DFT results

Within r2SCAN+SOC, Lu2AsTe (P-6m2) (remark: doubtful: it includes the strain energy of another functional's geometry) is found to have an energy relative to the P63/mmc order of 112.8 meV/atom.
ordered YAs0.5Sb0.5 (P3m1) was studied in PET-MAD-S 1.6 (machine-learned potential), where its energy relative to the P63/mmc order equals 33.69 meV/atom.
LiTaO2 (P-6m2) was studied in SCAN (remark: doubtful: it includes the strain energy of another functional's geometry), where its energy relative to the P63/mmc order equals 653.3 meV/atom.
ordered Hf0.5Zr0.5C (P-6m2) was studied in MACE-MPA-0 (machine-learned potential), where its energy relative to the P63/mmc order equals 7.198 meV/atom.
Within HSE03, FeWP2 (P-6m2) (remark: doubtful: it includes the strain energy of another functional's geometry) is found to have an energy relative to the P63/mmc order of 94.75 meV/atom.
NaLuTe2 (P-6m2) was studied in TPSS (remark: doubtful: it includes the strain energy of another functional's geometry), where its energy relative to the P63/mmc order equals 254.7 meV/atom.